Simulation summary

- Al6VTa (P4/mmm, tetragonal): r2SCAN meta-GGA formation enthalpy -0.4 eV per atom